- Sr₂Bi₂O₂Se₃ (C2/m, No. 12), lanthanum atom occupying a strontium lattice site (LaSr): HSE06 (+/-) charge transition level above the VBM 1.56 eV, (+/-) charge transition level below the CBM 0.13 eV
- BiMg₂O₂(PO₄) (Pnma, No. 62), fluorine atom occupying an oxygen lattice site (FO), Wyckoff 8d, x = 0.0, y = 0.5, z = 0.83: r2SCAN with HSE06 band edges (+/-) charge transition level above the VBM 3.89 eV, (+/-) charge transition level below the CBM 1.19 eV
- Ba3Ir(CN)3 (P63/m), interstitial H: r2SCAN with HSE06 band edges (+/-) charge transition level above the VBM 0.67 eV, (+/-) charge transition level below the CBM 0.47 eV
- Cd4Te3Se (P-43m), interstitial Te: HSE06 (2+/+) charge transition level above the VBM 0.24 eV, (2+/+) charge transition level below the CBM 1.20 eV, (+/0) charge transition level above the VBM 0.29 eV, (+/0) charge transition level below the CBM 1.16 eV
- Zn2TeSe (I-42d), Se vacancy: DD-RSH-CAM (2+/0) charge transition level above the VBM 1.19 eV, (2+/0) charge transition level below the CBM 1.61 eV, (0/-) charge transition level above the VBM 2.03 eV, (0/-) charge transition level below the CBM 0.76 eV, (-/2-) charge transition level above the VBM 2.17 eV, (-/2-) charge transition level below the CBM 0.63 eV
- BaSbO₂Cl (Cmcm, No. 63), iron atom occupying an antimony lattice site (FeSb): HSE06 (+/0) charge transition level above the VBM 0.00 eV, (+/0) charge transition level below the CBM 3.98 eV, (0/-) charge transition level above the VBM 1.71 eV, (0/-) charge transition level below the CBM 2.27 eV
- dolomite-type MgSn(BO₃)₂, nitrogen atom occupying an oxygen lattice site (NO): r2SCAN with HSE06 band edges (3+/2+) charge transition level above the VBM 0.29 eV, (3+/2+) charge transition level below the CBM 5.55 eV, (2+/+) charge transition level above the VBM 1.08 eV, (2+/+) charge transition level below the CBM 4.76 eV, (+/0) charge transition level above the VBM 1.44 eV, (+/0) charge transition level below the CBM 4.40 eV
- Sc₄In₂O₉ (P3̄c1, No. 165), chromium atom occupying a scandium lattice site (CrSc): HSE06 (3+/2+) charge transition level above the VBM 0.41 eV, (3+/2+) charge transition level below the CBM 5.01 eV, (2+/+) charge transition level above the VBM 0.82 eV, (2+/+) charge transition level below the CBM 4.61 eV, (+/0) charge transition level above the VBM 1.47 eV, (+/0) charge transition level below the CBM 3.96 eV
- InGaAlSb₃ (Imm2, No. 44), silicon atom occupying a gallium lattice site (SiGa): DD-RSH-CAM (+/0) charge transition level above the VBM 1.04 eV, (+/0) charge transition level below the CBM 0.00 eV
- monoclinic hafnium oxide (P2₁/c, No. 14), magnesium–lutetium defect pair (MgHf–LuHf): HSE06 (remark: the host may rearrange around Lu_Hf–Mg_Hf(+1); the host may rearrange around Lu_Hf–Mg_Hf(0)) (+/0) charge transition level above the VBM 0.35 eV, (+/0) charge transition level below the CBM 5.34 eV
- NbS₄ (C2/c, No. 15), hydrogen in an interstitial position (Hᵢ): r2SCAN+rVV10 with HSE06 band edges (0/-) charge transition level above the VBM 0.24 eV, (0/-) charge transition level below the CBM 1.37 eV
- bytízite (Cu₃SbSe₃), hydrogen in an interstitial position (Hᵢ): DD-RSH-CAM (+/-) charge transition level above the VBM 0.60 eV, (+/-) charge transition level below the CBM 0.99 eV
- Ca3(BO3)2 (R-3c), interstitial O: r2SCAN with HSE06 band edges (+/0) charge transition level above the VBM 0.76 eV, (+/0) charge transition level below the CBM 6.00 eV, (0/-) charge transition level above the VBM 2.71 eV, (0/-) charge transition level below the CBM 4.05 eV, (-/2-) charge transition level above the VBM 2.85 eV, (-/2-) charge transition level below the CBM 3.90 eV
- yttrium molybdate (Y₂Mo₃O₁₂) (P4̄2₁m, No. 113), interstitial oxygen (Oᵢ): r2SCAN with HSE06 band edges (-/2-) charge transition level above the VBM 3.22 eV, (-/2-) charge transition level below the CBM 1.81 eV
- calcium zinc oxysulfide (CaZnOS) (P6₃mc, No. 186), lanthanum atom occupying a calcium lattice site (LaCa): r2SCAN with HSE06 band edges (remark: further charges may be stable) (+/-) charge transition level above the VBM 3.94 eV, (+/-) charge transition level below the CBM 0.10 eV
- ordered Ga₀.₂₅Al₀.₇₅As (P4̄3m, No. 215), silicon atom occupying an aluminum lattice site (SiAl): HSE06 (+/0) charge transition level above the VBM 1.88 eV, (+/0) charge transition level below the CBM 0.02 eV
- YZnPO (R-3m), N on O's site: r2SCAN with HSE06 band edges (0/-) charge transition level above the VBM 0.02 eV, (0/-) charge transition level below the CBM 2.02 eV
- thortveitite (Sc2Si2O7) (C2/m), F on O's site, site 8j at 0.24 0.16 0.21: r2SCAN with HSE06 band edges (+/0) charge transition level above the VBM 5.16 eV, (+/0) charge transition level below the CBM 1.23 eV
- RbSbBrF3 (P-1), Sn on Sb's site: r2SCAN with HSE06 band edges (+/0) charge transition level above the VBM 1.64 eV, (+/0) charge transition level below the CBM 3.13 eV, (0/-) charge transition level above the VBM 1.66 eV, (0/-) charge transition level below the CBM 3.12 eV
- zinc blende magnesium selenide (F4̄3m, No. 216), hydrogen in an interstitial position (Hᵢ): r2SCAN+rVV10 with HSE06 band edges (+/-) charge transition level above the VBM 1.99 eV, (+/-) charge transition level below the CBM 1.68 eV
- tribarium silicate (Ba₃SiO₅) (I4/mcm, No. 140), arsenic atom occupying a silicon lattice site (AsSi): HSE06 (+/-) charge transition level above the VBM 3.06 eV, (+/-) charge transition level below the CBM 1.96 eV
- Sc₃InS₆ (R3, No. 146), vacant indium site (VIn): HSE06 (+/3-) charge transition level above the VBM 1.03 eV, (+/3-) charge transition level below the CBM 1.37 eV
- gamma-BiB3O6 (P21/c), O vacancy, site 4e at 0.19 0.53 0.32: DD-RSH-CAM (remark: further charges may be stable) (2+/0) charge transition level above the VBM 4.46 eV, (2+/0) charge transition level below the CBM 1.60 eV
- pyrite-type tin dioxide (Pa3̄, No. 205), vacant oxygen site (VO): HSE06 (remark: further charges may be stable) (2+/+) charge transition level above the VBM 2.54 eV, (2+/+) charge transition level below the CBM 0.02 eV, (+/0) charge transition level above the VBM 2.57 eV, (+/0) charge transition level below the CBM 0.00 eV
- sodium zinc phosphate (NaZnPO₄) (P2₁/c, No. 14), manganese atom occupying a zinc lattice site (MnZn): HSE06 (+/0) charge transition level above the VBM 1.27 eV, (+/0) charge transition level below the CBM 4.60 eV
- strontium titanate (SrTiO₃) (R3̄c, No. 167), vacant oxygen site (VO): r2SCAN with HSE06 band edges (remark: further charges may be stable; By its imaginary polar vibration the perfect crystal would distort at 0 K, and these numbers are for the undistorted form) (2+/+) charge transition level above the VBM 3.40 eV, (2+/+) charge transition level below the CBM 0.00 eV, (+/0) charge transition level above the VBM 3.40 eV, (+/0) charge transition level below the CBM 0.00 eV
- wurtzite beryllium telluride, nitrogen atom occupying a tellurium lattice site (NTe): r2SCAN with HSE06 band edges (0/-) charge transition level above the VBM 0.12 eV, (0/-) charge transition level below the CBM 2.80 eV
- TlCuThSe₃ (Cmcm, No. 63), vacant copper site (VCu): r2SCAN+rVV10 with HSE06 band edges (0/-) charge transition level above the VBM 0.03 eV, (0/-) charge transition level below the CBM 2.23 eV
- CaMg2N2 (P-3m1), interstitial Mg: r2SCAN with HSE06 band edges (remark: further charges may be stable) (2+/+) charge transition level above the VBM 3.19 eV, (2+/+) charge transition level below the CBM 0.06 eV, (+/0) charge transition level above the VBM 3.24 eV, (+/0) charge transition level below the CBM 0.02 eV
- SrSnTeO₆ (P312, No. 149), tellurium antisite on the tin site (TeSn): HSE06 (remark: further charges may be stable) (2+/0) charge transition level above the VBM 2.65 eV, (2+/0) charge transition level below the CBM 1.94 eV
- B1 barium sulfide, fluorine atom occupying a sulfur lattice site (FS): r2SCAN+rVV10 with HSE06 band edges (+/0) charge transition level above the VBM 3.08 eV, (+/0) charge transition level below the CBM 0.04 eV
- 4H-silicon carbide (P6₃mc, No. 186), silicon–boron defect pair (SiC–BC): HSE06 (+/0) charge transition level above the VBM 1.01 eV, (+/0) charge transition level below the CBM 2.13 eV, (0/-) charge transition level above the VBM 1.36 eV, (0/-) charge transition level below the CBM 1.78 eV